Computed values

compound & symmetry & system & functional & remark & surface energy [J/m²] \\
\hline
Cd$_2$HgZn$_2$Se$_5$(11$\bar{2}$0) surface & R3m & film 8.3 angstroms in thickness & PBEsol & - & 0.28 \\
Ti$_2$CuAl$_4$(11$\bar{2}$0) surface & R3m & film 7.0 angstroms in thickness & PET-MAD-S 1.6 (machine-learned potential) & - & 1.46 \\
ScAlN$_2$(11$\bar{2}$0) surface & P3m1 & film 5.0 angstroms in thickness & PBEsol & - & 1.75 \\
SnSi$_6$C(010) surface & Cm & film 9.1 angstroms in thickness & rev-vdW-DF2 & doubtful: it includes the strain energy of another functional's geometry & 1.11 \\
InAl$_3$As$_2$Sb$_2$(11$\bar{2}$0) surface & P3m1 & film 10.6 angstroms in thickness & optB88-vdW & doubtful: it includes the strain energy of another functional's geometry & 0.48 \\
Ti$_2$Rh(001) surface & I4/mmm & film 9.7 angstroms in thickness & r²SCAN-L & doubtful: it includes the strain energy of another functional's geometry & 2.72 \\
Pb6Se5Te & C2/m & (010) surface, 19.6 Å film & r2SCAN & - & 0.40 \\
La$_3$Y$_2$Au$_3$(010) surface & Immm & film 8.0 angstroms in thickness & PET-OMAD-S (machine-learned potential) & - & 0.69 \\
Cu$_3$In(100) surface & I4/mmm & film 5.7 angstroms in thickness & MACE-MPA-0 (machine-learned potential) & - & 1.05 \\
V$_2$CuGa(010) surface & P2$_1$/m & film 4.7 angstroms in thickness & HISS & doubtful: it includes the strain energy of another functional's geometry & 2.16 \\
Ga$_2$SiSe(110) surface & I$\bar{4}$2d & film 10.0 angstroms in thickness & LDA & doubtful: it includes the strain energy of another functional's geometry & 0.78 \\
CrB2 & R-3m & (11-20) surface, 4.3 Å film & PBEsol & - & 3.66 \\
Zr$_5$Fe$_4$Rh(110) surface & P4/mmm & film 4.5 angstroms in thickness & PBEsol & - & 1.88 \\
Cs$_3$Rb$_2$I$_5$(100) surface & C2/m & film 22.9 angstroms in thickness & HSE06 & - & 0.20 \\
PtNi3Si4 & P21/m & (001) surface, 11.3 Å film & HSE06 & doubtful: it includes the strain energy of another functional's geometry & 1.89 \\
AuBa$_2$N$_2$ & C2/c & (010) face, 4.3 Å film & PET-OMat-S (machine-learned potential) & - & 0.46 \\
CaC2-type yttrium dicarbide(001) surface & - & film 15.4 angstroms in thickness & HSE06 & doubtful: it includes the strain energy of another functional's geometry & 1.12 \\
Cd$_3$S$_2$Te(010) surface & Fdd2 & film 12.8 angstroms in thickness & PBEsol & - & 0.31 \\
MgYPd(10$\bar{1}$0) surface & P$\bar{6}$2m & film 12.8 angstroms in thickness & HSE06 & doubtful: it includes the strain energy of another functional's geometry & 1.17 \\
Ti2NbZn & I4/mmm & (100) surface, 7.9 Å film & PET-MAD-S 1.6 (machine-learned potential) & - & 2.01 \\
Ti$_8$In(100) surface & I4/mmm & film 8.9 angstroms in thickness & r²SCAN+D3(BJ)-ATM & doubtful: it includes the strain energy of another functional's geometry & 2.48 \\
Rb$_2$Cd$_2$OSe$_2$(010) surface & C2/m & film 8.5 angstroms in thickness & MACE-MPA-0 (machine-learned potential) & - & 0.37 \\
Mg3Y3IrPt2 & P-62m & (10-10) surface, 6.3 Å film & PBEsol & - & 1.30 \\
TaNO & I41md & (110) surface, 9.7 Å film & r²SCAN+rVV10 & - & 2.11 \\
Sr$_2$AuIn$_3$(010) surface & Cm & film 7.3 angstroms in thickness & PBEsol+D3(BJ) & doubtful: it includes the strain energy of another functional's geometry & 1.14 \\
HfGeO4 & P4/nbm & (100) surface, 7.6 Å film & r²SCAN+D3(BJ)-ATM & - & 1.25 \\
MgRuGa & I4mm & (110) surface, 13.5 Å film & r2SCAN & - & 1.54 \\
LuVO$_3$ perovskite(001) surface & - & film 10.3 angstroms in thickness & rMS-RPBEl & doubtful: it includes the strain energy of another functional's geometry & 1.36 \\
TiTa$_2$NbMo$_4$(11$\bar{2}$0) surface & R$\bar{3}$m & film 9.0 angstroms in thickness & PBEsol & - & 2.76 \\
La3CuO6 & P2/m & (110) surface, 6.3 Å film & LDA & doubtful: it includes the strain energy of another functional's geometry & 0.90 \\
MgSc$_2$SnO$_6$(10$\bar{1}$0) surface & P$\bar{3}$m1 & film 5.8 angstroms in thickness & rigid-ion Morse (force field) & - & 0.94 \\
SrMg$_2$Zn$_2$(100) surface & I4/mmm & film 6.6 angstroms in thickness & PET-MAD-S 1.6 (machine-learned potential) & - & 0.81 \\